First-principles data

P_Si defect coordinated to 1 Ti and 4 Si at site 4 in plane 2 of Si/a-Ti0.33Si0.67 junction sample 2 by r2SCAN meta-GGA => extra volume due to the impurity atom -5.66 Å^3, residual energy E_res after removing the dopant 0.0013 eV, magnitude of the residual volume change ΔV_res after dopant removal 0.48 Å^3
C substituting for Si on the film side of the interface between Si and amorphous Ti0.50Si0.50 (sample 7, site 11, coordinated by 7 Ti and 2 Si) by r2SCAN meta-GGA => extra volume due to the impurity atom -1.07 Å^3, residual energy E_res after removing the dopant 0.0073 eV, magnitude of the residual volume change ΔV_res after dopant removal 2.7 Å^3
Ga-for-Ge substitution in the amorphous layer of the Ti0.50(Si,Ge)0.50/Si0.5Ge0.5 junction (wide sample 4, site 15, local environment: 5 Ti, 2 Ge, 2 Si) by r2SCAN meta-GGA => extra volume due to the impurity atom -1.48 Å^3, residual energy E_res after removing the dopant 3e-05 eV, magnitude of the residual volume change ΔV_res after dopant removal 0.00053 Å^3
sulfur impurity occupying germanium site 3 in plane 5, surrounded by 1 Ge and 3 Si, at an amorphous Ti0.33(Si,Ge)0.67 contact on Si0.5Ge0.5 (sample 4) by r2SCAN meta-GGA => extra volume due to the impurity atom 4.34 Å^3, residual energy E_res after removing the dopant 0.0015 eV, magnitude of the residual volume change ΔV_res after dopant removal 0.21 Å^3
a-Ti0.50(Si,Ge)0.50/Si0.5Ge0.5 contact sample 9 with Al incorporated on Ge site 4 (layer 1, neighbouring atoms: 3 Ti, 2 Ge, 1 Si) by r2SCAN meta-GGA => extra volume due to the impurity atom -1.19 Å^3, residual energy E_res after removing the dopant 0.0022 eV, magnitude of the residual volume change ΔV_res after dopant removal 0.19 Å^3
As substituting for Si on the film side of the interface between Si and amorphous Ti0.50Si0.50 (sample 7, site 1, coordinated by 3 Ti and 2 Si) by r2SCAN meta-GGA => extra volume due to the impurity atom 2.31 Å^3, residual energy E_res after removing the dopant 0.00023 eV, magnitude of the residual volume change ΔV_res after dopant removal 0.045 Å^3
tin atom replacing silicon at film site 10, with 4 titanium and 3 silicon neighbours, in wide sample 10 of an amorphous Ti0.50Si0.50 contact to silicon by r2SCAN meta-GGA => extra volume due to the impurity atom 8.45 Å^3, residual energy E_res after removing the dopant 0.00048 eV, magnitude of the residual volume change ΔV_res after dopant removal 0.40 Å^3
P for Si in plane 4 (site 1, with 4 Si as neighbours) at a contact of amorphous Ni0.50(Si,Ge)0.50 on Si0.5Ge0.5, sample 3 by r2SCAN meta-GGA => extra volume due to the impurity atom -1.53 Å^3, residual energy E_res after removing the dopant 0.0014 eV, magnitude of the residual volume change ΔV_res after dopant removal 0.21 Å^3